Simulation summary

[LAK] monoclinic Ti3NbO8 in C2/m, No. 12, (001) in-plane biaxial strain of -2.4% (remark: doubtful): average DOS within approximately ±0.4 eV of the Fermi level = 0.326 states/eV per atom
[vdW-DF-cx] hexagonal NiRhCo2P2 in P-62m, No. 189, pressure: 15 GPa (remark: doubtful): average DOS within approximately ±0.4 eV of the Fermi level = 0.757 states/eV per atom
[LDA] trigonal Ti5TaC4Si2 in P-3m1, No. 164, under +4.5% shear between [1-100] and [11-20]: average DOS within approximately ±0.4 eV of the Fermi level = 0.308 states/eV per atom, E_strained − E_unstrained = 10.77 meV/atom, shear stress τ = 6.593 GPa
[PBEsol] AuAg8In2Sb in Amm2, +1.6% biaxial strain in the (001) plane: average DOS within approximately ±0.4 eV of the Fermi level = 0.314 states/eV per atom, E_strained − E_unstrained = 3.383 meV/atom, half-trace of the in-plane stress tensor (compression negative) = 1.878 GPa
[LDA] orthorhombic Ni5Pt4Fe2Mn in Pmm2, No. 25, (100) in-plane biaxial strain of +2%: average DOS within approximately ±0.4 eV of the Fermi level = 1.011 states/eV per atom, spin polarisation in the vicinity of the Fermi level = -23.18 %, largest single-site spin moment (m_max) = 3.236 μB, E_strained − E_unstrained = 7.921 meV/atom, half-trace of the in-plane stress tensor (compression negative) = 5.028 GPa
[PBE] CrFe2B3 in Amm2: average DOS within approximately ±0.4 eV of the Fermi level = 0.660 states/eV per atom, spin polarisation in the vicinity of the Fermi level = -17.19 %, largest single-site spin moment (m_max) = 1.643 μB
[PBE] Co4NiSi10 in Immm, +5.4% shear strain between [100] and [001]: average DOS within approximately ±0.4 eV of the Fermi level = 0.280 states/eV per atom, E_strained − E_unstrained = 5.461 meV/atom, shear stress τ = 2.547 GPa
[PBE+D3(BJ)] tetragonal SnCdBa2H8 in P4mm, No. 99: average DOS within approximately ±0.4 eV of the Fermi level = 0.073 states/eV per atom
[WC] monoclinic Co3TaTi2 in Cm, No. 8: average DOS within approximately ±0.4 eV of the Fermi level = 0.993 states/eV per atom
[RPBE] hexagonal PbGe2 in P-6m2, No. 187: average DOS within approximately ±0.4 eV of the Fermi level = 0.197 states/eV per atom
[GFN1-xTB (tight binding)] monoclinic AlB7N6P2 in Pm, No. 6, pressure: 1.5 GPa: average DOS within approximately ±0.4 eV of the Fermi level = 0.178 states/eV per atom
[PBE] monoclinic WTiO4 in Pc, No. 7: average DOS within approximately ±0.4 eV of the Fermi level = 0.508 states/eV per atom
[PBE] tetragonal Nb2HfN3 in P4/mmm, No. 123: average DOS within approximately ±0.4 eV of the Fermi level = 0.450 states/eV per atom
[optB86b-vdW] hexagonal V2STe2 in P-6m2, No. 187, in the ferromagnetic phase: average DOS within approximately ±0.4 eV of the Fermi level = 0.668 states/eV per atom, spin polarisation in the vicinity of the Fermi level = -27.45 %, largest single-site spin moment (m_max) = 1.045 μB
[WC] monoclinic Ni2BaGeAs in Cm, No. 8: average DOS within approximately ±0.4 eV of the Fermi level = 0.602 states/eV per atom
[LDA] tetragonal Ba (barium metal) in I4/mmm, No. 139: average DOS within approximately ±0.4 eV of the Fermi level = 1.137 states/eV per atom, Hill-averaged shear modulus GH = 11.38 GPa, isotropic Young's modulus in the Voigt–Reuss–Hill (VRH) scheme = 25.92 GPa, ΔE vs. BCC = -4.04 meV/atom, Poisson's ratio (Hill) = 0.139 [expt.: Ba (A2, Im-3m): Poisson's ratio = 0.28 (298 K); Ba (Im-3m): shear modulus = 4.84 GPa; Ba (bcc (A2), Im-3m): Young's modulus = 12.85 GPa (298 K)]
[PBEsol] trigonal Si6CGe5 in P3m1, No. 156, (0001) in-plane biaxial strain of +1.5%: average DOS within approximately ±0.4 eV of the Fermi level = 0.088 states/eV per atom, half-trace of the in-plane stress tensor (compression negative) = 2.782 GPa
[GFN1-xTB (tight binding)] trigonal MoW2NbS8 in P3m1, No. 156, (0001) in-plane biaxial strain of +1.6%: average DOS within approximately ±0.4 eV of the Fermi level = 0.256 states/eV per atom, E_strained − E_unstrained = 5.538 meV/atom, half-trace of the in-plane stress tensor (compression negative) = 3.072 GPa
[PBEsol] rhombohedral Pd3Hf in R-3m, No. 166: average DOS within approximately ±0.4 eV of the Fermi level = 0.203 states/eV per atom
[PBEsol] Ta5Ge3 in I4/mcm, -1% biaxial strain in the (001) plane: average DOS within approximately ±0.4 eV of the Fermi level = 0.374 states/eV per atom
[PBE] orthorhombic Ti3HfSi8 in C222, No. 21: average DOS within approximately ±0.4 eV of the Fermi level = 0.354 states/eV per atom
[LDA] trigonal Sn3Si3C4Ge2 in P3m1, No. 156, pressure: 10 GPa (remark: doubtful): average DOS within approximately ±0.4 eV of the Fermi level = 0.146 states/eV per atom
[WC] trigonal TaSiCSn in P3m1, No. 156, pressure: 15 GPa: average DOS within approximately ±0.4 eV of the Fermi level = 0.650 states/eV per atom
[PBEsol] Ag5InAsO6 in P312, +0.5% biaxial strain in the (0001) plane: average DOS within approximately ±0.4 eV of the Fermi level = 0.136 states/eV per atom, E_strained − E_unstrained = 0.391 meV/atom, half-trace of the in-plane stress tensor (compression negative) = 1.114 GPa